Simulation summary

At the r²SCAN level, Cd on C's site in Mo2C (space group Pbcn) shows a Bader charge on Cd of -0.26 e, a magnetic moment on the Cd atom of 0 μ_B, a defect relaxation volume of 16.2 Å³, a minimum Cd-Mo distance of 2.46 Å and a minimum Cd-C distance of 2.75 Å.

According to r²SCAN, vacancy-mediated Cd diffusion in hexagonal MoP (space group P-6m2, no. 187) (on P's site, paired with a vacancy of P) has a Bader charge on Cd in the most stable configuration of -0.13 e, a magnetic moment of Cd in the lowest-energy state of 0 μ_B, a ΔV_rel (ground state) of 2.9 Å³, a minimum Cd-Mo distance in the ground state of 2.62 Å and a minimum Cd-P distance in the ground state of 3.11 Å.

At the r²SCAN level, an added Cd atom in a-Si3N4 (charge +1, mean over cells' lowest sites) (remark: a learned potential made the glass; the guest binds to a flaw of the glass in some cells; charge or spin leaves the guest in some cells) shows a Bader charge on the Cd atom of 0.94 e and a total spin moment M_tot of 1 μ_B.

According to r²SCAN, Cd migration by the vacancy mechanism in W (space group Im-3m) (on W's site, paired with a vacancy of W) has a Bader charge on Cd in the most stable configuration of -0.11 e, a magnetic moment of Cd in the lowest-energy state of 0 μ_B, a ΔV_rel (ground state) of -2.7 Å³ and a minimum Cd-W distance in the ground state of 2.74 Å.

According to r²SCAN, a Cd-on-C substitution (Cd_C) in hexagonal Ti2AlC (space group P63/mmc, no. 194) has a Bader charge on Cd of -0.87 e, a magnetic moment on the Cd atom of 0 μ_B, a defect relaxation volume of 21.7 Å³, a minimum Cd-Ti distance of 2.47 Å and a minimum Cd-C distance of 3.07 Å.

According to r²SCAN, Cd on Ga's site next to Sc on Ga's site in wurtzite GaN (space group P63mc) (charge -1, atom: Cd with 4 N at 2.18 Å, part of the defect) has a net Bader charge on Cd in the ground state of 0.97 e.